Computed values

SevenNet-0+D3(BJ) (machine-learned potential) gives tantalum on the molybdenum site (TaMo) (site 2 of 2) in WMoTe<sub>2</sub>SSe (space group #1) (substituted fraction x = 1/4) an energy of substitution of -0.59 eV.
rev-vdW-DF2 predicts that a sheet of WMoO6 (space group Pm) (2 layers) (remark: doubtful) has an electron affinity (EA) of 8.37 eV.
DFT-r2SCAN predicts that a freestanding sheet of HfTe<sub>2</sub> (space group #164) (5-layer) has an E<sub>vac</sub> − E<sub>F</sub> of 4.83 eV.
PET-OMat-S (machine-learned potential) predicts that the PtNi<sub>3</sub>Al<sub>4</sub> (1 0 0) surface (space group #65) (8.7 Å thick film) has a surface formation energy of 2.02 J m⁻².